Computed values

the aqueous equilibrium [Pb(H2O)6]²⁺ + C6H4N3⁻ ⇌ [Pb(C6H4N3)(H2O)5]⁺ + H2O, ligand, in any protonation state: benzotriazole / r2SCAN-D4/SMD//B3LYP-D4 with no outer waters (remark: the same calculation in ωB97M-V/SMD missed its lab check; the method's mean absolute error on like measurements is 8.8 log units) / log10 of the association constant at 25 °C 6.1
bare GaN(10-10) slab, etch step HBr(g) → Br (on 1 Ga) + H (on 1 N) (HBr splitting its H-Br bond, starting over Ga and N), periodic slab with a lateral area of 0.99 nm² / r2SCAN+rVV10 (remark: not checked against measurements; no saddle was found) / energy barrier measured from the path's initial state 0.00 eV
bond scission of adsorbed CHCHO that gives CHCO* and H* on tungsten (110) / harmonic transition-state theory on rev-vdW-DF2 (remark: this method missed its lab check on barriers) / log10 of the rate constant of the forward reaction in s⁻¹ at 200 °C 8.0 / log10 of the rate constant of the forward reaction in s⁻¹ at 300 °C 8.8 / log10 of the rate constant of the forward reaction in s⁻¹ at 400 °C 9.5 / log10 of the reverse rate constant in s⁻¹ at 300 °C, per site at unit coverages 2.7
Lu-substituted rutile TiO2 (8-f.u. supercell, 2 Lu_Ti, 1 oxygen vacancy), stress-free Imm2 phase, lowest-energy configuration sampled, parent rutile axes ordered a ≤ b / PBEsol (remark: the same calculation in PBEsol on the r2SCAN+rVV10 structure missed its lab check) / aa component of the electronic dielectric tensor 5.42 / relative permittivity at optical frequencies for E ∥ b 5.42 / high-frequency dielectric constant along c 5.99
the gas-phase dissociative electron attachment e⁻ + GeMe(OH) → GeMe⁻ + OH / PBE0-D3(BJ)//ωB97X-D3(BJ) (remark: not checked against measurements) / minimum energy thermochemically required for the reaction at 0 K 3.42 eV
gas-phase reaction HfF(OMe)3 → HfF(OMe)2 + OMe / CCSD(T)//PBE0-D3(BJ) (remark: not checked against measurements) / bond-breaking enthalpy at 298 K 503.9 kJ/mol
elementary step CH3CH2CH2CH* + * → CH3CH2CH2C* + H* on θ-CuAl2(001) with Al termination / rev-vdW-DF2 (remark: this method missed its lab check; the surface itself rearranges) / activation energy (Ea) relative to the adsorbed reactant state 1.36 eV
α-cristobalite SiO2(101) slab terminated by single silanols at a coverage of 4.9 nm⁻², MoOCl4 adsorbed, lateral cell area: 1.63 nm² / transition-state theory on optB88-vdW//r2SCAN+rVV10 (remark: not checked against measurements) / Arrhenius E_des for intact molecular desorption at 250 °C 0.88 eV / common logarithm of k_des in s⁻¹ for the molecularly adsorbed species leaving intact at 150 °C 6.9 / common logarithm of k_des in s⁻¹ for the molecularly adsorbed species leaving intact at 250 °C 8.9 / common logarithm of k_des in s⁻¹ for the molecularly adsorbed species leaving intact at 350 °C 10.3 / common logarithm of k_des in s⁻¹ for the molecularly adsorbed species leaving intact at 450 °C 11.2
gaseous RuH(PF3)4, name: hydridotetrakis(trifluorophosphine)ruthenium / binary-encounter-Bethe (BEB) theory on Hartree-Fock orbitals with an ωB97M-V threshold (remark: not checked against measurements; Hartree-Fock's electronic state may differ from DFT's) / total electron impact ionisation cross-section at 70 eV 21.9 Å² / total electron impact ionisation cross-section at 100 eV 23.5 Å² / total electron impact ionisation cross-section at 200 eV 21.6 Å² / total electron impact ionisation cross-section at 500 eV 14.2 Å² / total electron impact ionisation cross-section at 1000 eV 9.06 Å²
IrF* → Ir* + F* on Ir(211) / harmonic transition-state theory on r2SCAN+rVV10//rev-vdW-DF2 (remark: the same calculation in rev-vdW-DF2 missed its lab check on barriers) / log10 of the rate constant of the forward reaction in s⁻¹ at 200 °C 3.8 / log10 of the rate constant of the forward reaction in s⁻¹ at 300 °C 5.4 / log10 of the rate constant of the forward reaction in s⁻¹ at 400 °C 6.4 / log10 of the reverse rate constant in s⁻¹ at 300 °C, per site at unit coverages 8.7
polar orthorhombic (Pca21) Hf0.5Zr0.5O2 with Lu on 6.25% of the cation sites and Ta on 6.25% of the cation sites, stress-free, one quasi-random Hf14Zr14Lu2Ta2O64 cell, uniform polarization reversal with the polar and spacer layers swapping roles / r2SCAN+rVV10 / mean distance moved by the anions relative to the cations 0.573 Å / effective charge per anion over the polarization reversal path -1.96 e
H2Se on unpassivated, bare Rh(111), coverage 1.01 × 10¹⁴ cm⁻², molecular state / rev-vdW-DF2 (remark: at best metastable, as a reacted form is lower in r2SCAN+rVV10) / d_min(Se_ads-Rh_surf) 2.43 Å
beta-silicon nitride (No. 176), point defect Pt_{i}, overall spin moment 0 μB when the defect charge is +2, 1 μB when it is +1 / HSE06 (remark: the spin is unsure; a lower electronic state was found; such values missed their lab check) / E_rel (q = +2, from the q = +1 geometry) 0.99 eV / Huang–Rhys factor on the q = +2 potential energy surface, starting from the q = +1 structure 16 / effective vibrational quantum ħΩ at charge +2 along the generalized coordinate Q between charge states +2 and +1 54 meV / E_rel (q = +1, from the q = +2 geometry) 1.06 eV / Huang–Rhys factor on the q = +1 potential energy surface, starting from the q = +2 structure 19 / effective vibrational quantum ħΩ at charge +1 along the generalized coordinate Q between charge states +2 and +1 48 meV
CsCl-type NiAl(110) / one sheet of 2H-MoS2 / CsCl-type NiAl(110) junction, stack given bottom to top, 9:12:9 coincidence cells, strain up to 1.7%, sequential in-plane rotations 14° then 14° of the close-packed rows relative to the layer below, sheet referenced to its zigzag rows / r2SCAN+rVV10 (remark: the same calculation in r2SCAN missed its lab check; an idealized interface) / work of adhesion (between the 2H-MoS2 and the upper NiAl) 0.70 J/m²
a-HfO2 (6.7 OH/nm²), reaction [C2H2N3]* + Hf(NMe2)4 → NMe2* + [C2H2N3]Hf(NMe2)3* (Hf(NMe2)4 = tetrakis(dimethylamido)hafnium) at a full inhibitor layer of 1,2,4-triazole (bound by triazole + OH* → C2H2N3* + H2O; 4.2 per nm²), less one molecule per cell,, 1.19 nm² periodic slab, gas held at 10 Pa / transition-state theory on r2SCAN+rVV10 (remark: not checked against measurements; from a constrained structure, not a true saddle; one patch of a glass that a learned potential made; with estimated vibrations) / log10 of the frequency factor for reaction of the adsorbed molecule in s⁻¹ at 250 °C 13.1 / log k (base 10, k in s⁻¹) for the surface reaction from the adsorbed state at 250 °C 1.6
Rh substituting for one Ni atom at a depth of 0.3 Å in Ni/Si-terminated NiSi(111), axes chosen so that b < a < c / rev-vdW-DF2 / Rh height above the topmost atoms of the clean surface -0.18 Å / Rh offset from the lattice site 0.10 Å / nearest-neighbor Rh–Si distance 2.30 Å / nearest-neighbor Rh–Ni distance 2.69 Å / Bader charge on Rh -1.02 e / maximum host-atom displacement 0.15 Å